Formula  Symmetry  Case  Functional  Remark  Result
CrTi3C3N  Cm  neutral C vacancy (V_C) (site 1 of 3), 32-atom supercell  PBEsol+DMFT  -  largest lasting magnetic moment of any d shell in the paramagnetic regime 1.870 μB; max. instantaneous d moment 2.499 μB
manganese aluminum silicide (Mn3Al2Si3)  P-1  -  PBEsol+DMFT  -  largest lasting magnetic moment of any d shell in the paramagnetic regime 0.742 μB; max. instantaneous d moment 2.000 μB
C14 Laves phase TaCo2  -  -  PBEsol+DMFT  -  largest lasting magnetic moment of any d shell in the paramagnetic regime 0.371 μB; max. instantaneous d moment 1.513 μB
Co2Si  Pnma  Au substituting for Si, 1 in 8  PBEsol+DMFT  -  largest lasting magnetic moment of any d shell in the paramagnetic regime 0.525 μB; max. instantaneous d moment 1.486 μB
Ca2CuF8  C2/m  -  PBEsol+DMFT  -  largest lasting magnetic moment of any d shell in the paramagnetic regime 0.857 μB; max. instantaneous d moment 1.279 μB; quasiparticle mass enhancement factor m*/mb 3.309
Zr-In-Al compound Zr2InAl  I-4m2  vanadium-for-Zr substitution (site 1 of 2), sublattice concentration 1/18  PBEsol+DMFT  -  largest lasting magnetic moment of any d shell in the paramagnetic regime 0.790 μB; max. instantaneous d moment 2.206 μB
Zr-Mn-Pt compound ZrMnPt2  I4/mmm  -  PBEsol+DMFT  -  largest lasting magnetic moment of any d shell in the paramagnetic regime 3.633 μB; max. instantaneous d moment 3.766 μB
zirconium manganese iron phosphide (ZrMnFeP2)  I-4m2  neutral P vacancy (V_P), 25-atom supercell  PBEsol+DMFT  -  largest lasting magnetic moment of any d shell in the paramagnetic regime 1.575 μB; max. instantaneous d moment 2.393 μB
chromium silicide (CrSi2)  Fddd  (001)-oriented surface, slab thickness = 10.5 Å  PBEsol+DMFT  -  largest lasting magnetic moment of any d shell in the paramagnetic regime 1.535 μB; max. instantaneous d moment 2.385 μB
calcium vanadium oxide (CaV4O10)  Pm  Ti-for-vanadium substitution (Ti_V) (site 2 of 4), sublattice concentration 1/8  PBEsol+DMFT  doubtful: differences from other cells or methods may come from unequal k-meshes, smearings or other settings  largest lasting magnetic moment of any d shell in the paramagnetic regime 0.835 μB; max. instantaneous d moment 1.589 μB
Ru-Co compound Ru7Co3  P-6m2  Mn-for-Co substitution (Mn_Co) (site 1 of 2), 11.1% Mn substitution  PBEsol+DMFT  -  largest lasting magnetic moment of any d shell in the paramagnetic regime 1.224 μB; max. instantaneous d moment 2.473 μB
Ti6NO2  P-31m  neutral B at an interstitial site (B_i), 27-atom supercell  PBEsol+DMFT  -  largest lasting magnetic moment of any d shell in the paramagnetic regime 0.099 μB; max. instantaneous d moment 1.579 μB
chalcopyrite ZnSnAs2  -  Ni-for-Zn substitution (Ni_Zn), sublattice concentration 1/8  PBEsol+DMFT  -  largest lasting magnetic moment of any d shell in the paramagnetic regime 0.291 μB; max. instantaneous d moment 0.974 μB
manganese aluminum silicide (MnAlSi)  P4/nmm  -  PBEsol+DMFT  -  largest lasting magnetic moment of any d shell in the paramagnetic regime 1.430 μB; max. instantaneous d moment 2.268 μB; quasiparticle mass enhancement factor m*/mb 3.147
zirconium vanadium nitride (Zr2VN2)  C2/m  -  PBEsol+DMFT  -  largest lasting magnetic moment of any d shell in the paramagnetic regime 0.240 μB; max. instantaneous d moment 1.788 μB; quasiparticle mass enhancement factor m*/mb 1.208
hafnium nickel telluride (Hf6NiTe2)  P31m  neutral Hf vacancy (V_Hf) (11-fold site), 27-atom supercell  PBEsol+DMFT  -  largest lasting magnetic moment of any d shell in the paramagnetic regime 0.059 μB; max. instantaneous d moment 1.077 μB